[HSE06 on r2SCAN geometries] amorphous phase of In-Ga-Zn-O with 1:2:1 cation stoichiometry, O atom (bonded to 1 In and 2 Ga; 3.91 Å from the defect) at an O vacancy holding two H (charge +2; as one H on metal and a hydroxyl; the missing O was bonded to 1 Ga and 3 Zn; nearest metals Zn at 1.8 Å, Zn at 1.9 Å, Zn at 2.1 Å, Ga at 2.4 Å and In at 3.4 Å) (remark: such values missed their lab check; a learned potential made the glass): quadrupole coupling C_Q of ¹⁷O = 4.63 MHz
[LAK on r2SCAN geometries] amorphous phase of In-Ga-Zn-O with 1:4:1 cation stoichiometry, O atom (neighbours Ga at 1.87 Å (which has 4 O), Ga at 1.95 Å (4 O), Ga at 2.14 Å (5 O), Ga at 2.30 Å (6 O); 3.93 Å from the defect) at an O vacancy holding one H (charge +1; as H on metal; the missing O was bonded to 1 In and 2 Ga; nearest metals Ga at 1.9 Å, In at 2.5 Å, Ga at 2.9 Å, Ga at 2.9 Å and Ga at 3.3 Å) (remark: such values missed their lab check; a learned potential made the glass): quadrupole coupling C_Q of ¹⁷O = 4.07 MHz, field-gradient asymmetry η = 0.79
[r²SCAN] amorphous phase of In-Ga-Zn-O with 4:1:1 cation stoichiometry, O atom (bonded to 3 In; 3.03 Å from the defect) at an O vacancy holding two H (charge +2; as one H on metal and a hydroxyl; the missing O was bonded to 4 In; nearest metals In at 2.1 Å, In at 2.2 Å, In at 2.3 Å, In at 2.7 Å and In at 3.6 Å) (remark: such values missed their lab check; a learned potential made the glass; includes a lasting rearrangement of the glass): quadrupole coupling C_Q of ¹⁷O = 4.98 MHz, field-gradient asymmetry η = 0.32
[r²SCAN] amorphous phase of In-Ga-Zn-O with 1:1:2 cation stoichiometry, O atom (bonded to 3 In; 3.34 Å from the defect) at an O vacancy (charge 0; the missing O was bonded to 1 In, 1 Ga and 2 Zn; nearest metals Zn at 1.6 Å, Zn at 1.7 Å, In at 2.1 Å, Ga at 2.9 Å and Ga at 3.7 Å) (remark: such values missed their lab check; a learned potential made the glass; includes a lasting rearrangement of the glass): quadrupole coupling C_Q of ¹⁷O = 3.35 MHz, field-gradient asymmetry η = 0.25
[HSE06 on r2SCAN geometries] non-crystalline InGaZnO4, O atom (bonded to 2 In, 1 Ga and 1 Zn; 3.24 Å from the defect) at interstitial H (charge -1; as a hydroxyl; nearest metals Zn at 2.4 Å, Zn at 2.5 Å, In at 2.6 Å, Zn at 3.0 Å and Ga at 3.4 Å) (remark: such values missed their lab check; a learned potential made the glass; metals trap two of the electrons, and in HSE06 such forms are almost never as stable as charge +1; the sign means little, as η is near 1): quadrupole coupling C_Q of ¹⁷O = 2.57 MHz
[HSE06 on r2SCAN geometries] amorphous indium zinc oxide with an atomic In:Zn ratio of 1:2, O atom (bonded to 3 In; 1.83 Å from the defect) at interstitial H (charge +1; as a hydroxyl; nearest metals Zn at 2.5 Å, Zn at 2.5 Å, In at 2.7 Å, In at 2.9 Å and Zn at 3.1 Å) (remark: such values missed their lab check; a learned potential made the glass; includes a lasting rearrangement of the glass): quadrupole coupling C_Q of ¹⁷O = 3.10 MHz
[r²SCAN] amorphous In-Ga-Zn oxide (In:Ga:Zn = 3:1:2), O atom (bonded to 3 In and 1 Ga; 2.89 Å from the defect) at interstitial H (charge -1; as H on metal; nearest metals Zn at 1.8 Å, In at 1.8 Å, Ga at 2.3 Å, Zn at 2.6 Å and In at 3.5 Å) (remark: such values missed their lab check; a learned potential made the glass; usually not the lowest form at this charge; the sign means little, as η is near 1): quadrupole coupling C_Q of ¹⁷O = 1.92 MHz, field-gradient asymmetry η = 0.96
[LAK on r2SCAN geometries] amorphous gallium zinc oxide with an atomic Ga:Zn ratio of 1:5, O atom (bonded to 1 Ga and 3 Zn; 3.77 Å from the defect) at interstitial H (charge -1; as a hydroxyl; nearest metals Ga at 2.4 Å, Zn at 2.5 Å, Zn at 2.5 Å, Zn at 2.6 Å and Zn at 3.0 Å) (remark: such values missed their lab check; a learned potential made the glass; it may ionize in a larger cell; metals trap two of the electrons, and in HSE06 such forms are almost never as stable as charge +1; includes a lasting rearrangement of the glass): quadrupole coupling C_Q of ¹⁷O = 1.63 MHz
[HSE06 on r2SCAN geometries] amorphous In-Ga-Zn oxide (In:Ga:Zn = 10:1:1), O atom (bonded to 3 In and 1 Ga; 2.77 Å from the defect) at an O vacancy (charge 0; the missing O was bonded to 4 In; nearest metals In at 1.7 Å, In at 2.3 Å, In at 2.6 Å, In at 2.7 Å and Ga at 3.4 Å) (remark: such values missed their lab check; a learned potential made the glass; it may ionize in a larger cell): quadrupole coupling C_Q of ¹⁷O = 2.49 MHz
[r2SCAN with semicore states] amorphous phase of In-Ga-Zn-O with 4:2:3 cation stoichiometry, O atom (bonded to 2 In and 1 Ga at 1.88 to 2.17 Å), defect-free, quenched sample 4 (remark: such values missed their lab check; a learned potential made the glass): quadrupole coupling C_Q of ¹⁷O = 4.07 MHz
[LAK on r2SCAN geometries] amorphous phase of In-Ga-Zn-O with 5:1:3 cation stoichiometry, O atom (bonded to 3 In and 1 Zn; 3.58 Å from the defect) at an O vacancy holding two H (charge 0; as two H on metals; the missing O was bonded to 2 In and 1 Zn; nearest metals In at 2.1 Å, In at 2.1 Å, Zn at 2.2 Å, In at 3.2 Å and Zn at 3.2 Å) (remark: such values missed their lab check; a learned potential made the glass): quadrupole coupling C_Q of ¹⁷O = -1.11 MHz
[LAK on r2SCAN geometries] amorphous indium gallium oxide with an atomic In:Ga ratio of 3:1, O atom (bonded to 3 In and 1 Ga; 2.98 Å from the defect) at an O vacancy (charge +2; the missing O was bonded to 1 In and 2 Ga; nearest metals Ga at 2.0 Å, Ga at 2.1 Å, In at 2.2 Å, Ga at 3.2 Å and In at 3.2 Å) (remark: such values missed their lab check; a learned potential made the glass): quadrupole coupling C_Q of ¹⁷O = 2.54 MHz